DFT results

NiO (nickelous oxide) [#225]
functional: r2SCAN+U
mass per unit volume: 6.78 g/cm^3
decomposition energy (negative if stable): -93 meV atom⁻¹
expt.: density 6.67 g/cm³ (slightly nickel-deficient)

RuPd2Al2Pb [P4/mmm]
functional: r2SCAN meta-GGA
net magnetization: 0.00 μB per atom

ZnRbSb [#129]
functional: r2SCAN+rVV10
volume: 30.3 Å³ per atom

Ag<sub>2</sub>CuTi [#59], (001) surface
functional: r2SCAN meta-GGA
specific surface energy: 1.25 J m⁻²

ZrEu<sub>4</sub>N<sub>4</sub> [#15]
functional: r2SCAN meta-GGA
net magnetization: 3.11 μB per atom

Ni<sub>7</sub>Yb<sub>3</sub>B<sub>2</sub> [#166]
functional: r2SCAN meta-GGA
maximum local magnetic moment: 0.27 μ_B
μ<sub>0M</sub>: 0.01 T
spin polarization ratio at the Fermi energy (absolute value): 22 %

TiNb2B4 [Immm]
functional: r2SCAN meta-GGA
volume: 10.2 Å³ per atom

IrCuO<sub>4</sub> [#65]
functional: r2SCAN meta-GGA
calculated bandgap energy: 0.00 eV

Hg<sub>8</sub>CrP<sub>15</sub> [#156]
functional: r2SCAN meta-GGA
maximum local magnetic moment: 3.01 μ_B
μ<sub>0M</sub>: 0.00 T
energy gain of the FM state over the most stable alternative spin configuration: -5 meV per magnetic atom

In<sub>5</sub>Pt<sub>3</sub> [#139]
functional: r2SCAN meta-GGA
volume: 20.8 Å³ per atom

Sn<sub>3</sub>PbTe<sub>4</sub> [#221]
functional: r2SCAN+rVV10
remark: without spin-orbit coupling
calculated bandgap energy: 0.08 eV

Cu<sub>2</sub>MgSi<sub>2</sub> [#139], (112) surface
functional: DFT (PBEsol)
specific surface energy: 1.14 J m⁻²

SnCu<sub>2</sub>Sb<sub>2</sub> [#194]
functional: r2SCAN meta-GGA
heat of formation: 0.08 eV per atom

Pd<sub>10</sub>Mn<sub>9</sub>Ge<sub>8</sub> [#160], (10-11) surface, slab: large
functional: learned potential, on a structure that it relaxed and DFT didn't
O adsorption energy from a machine-learned potential (geometry optimized with that potential, not DFT): -0.54 eV

Li4MgZr3N6 [Cm], neutral N vacancy
functional: r2SCAN meta-GGA
ΔM<sub>tot</sub> per vacancy: 0.00 μ_B

Hf<sub>2</sub>KS<sub>4</sub> [#11], (001) surface
functional: DFT (PBEsol)
specific surface energy: 0.28 J m⁻²

BiK<sub>2</sub>TeS [#2]
functional: r2SCAN meta-GGA
ion-clamped dielectric constant (r²SCAN): 5.02

MoSrN<sub>2</sub> [#194]
functional: r2SCAN meta-GGA
B<sub>0</sub>: 213 GPa

W<sub>7</sub>TiNiCa<sub>7</sub>Sr<sub>16</sub>O<sub>48</sub> [#1]
functional: r2SCANh
net magnetization: 0.03 μB per atom

BiCuCl4 [P21/c]
functional: r2SCAN meta-GGA
heat of formation: -0.95 eV per atom

Sc<sub>3</sub>O [#166]
functional: r2SCAN meta-GGA
mass per unit volume: 3.28 g/cm^3
cohesive energy (E<sub>coh</sub>): 5.26 eV per atom
density of states at the Fermi energy: 0.41 per eV per atom

Cs2CuSbSe4 [Fddd]
functional: r2SCAN+rVV10
volume: 33.2 Å³ per atom

LiMgCuAl [F-43m]
functional: DFT (PBEsol)
B<sub>0</sub>: 70 GPa

PtGe<sub>2</sub>O<sub>6</sub> [#14], (10-1) surface
functional: r2SCAN meta-GGA
specific surface energy: 1.50 J m⁻²